At the HSE06 level, a complex of an yttrium-for-lanthanum substitution and an oxygen self-interstitial (Y(La)–Oᵢ) in hexagonal lanthana (charge -1, spin 1/2, about Cs symmetry, nucleus: La with 7 O at 2.28 to 2.77 Å, 4.65 Å from the atom with the most spin) (remark: this charge is never the stable one; the isotropic part lacks core polarization) shows an A_iso(¹³⁹La) of 11.7 MHz and a b(¹³⁹La) (A∥ = a_iso + 2b) of 1.39 MHz.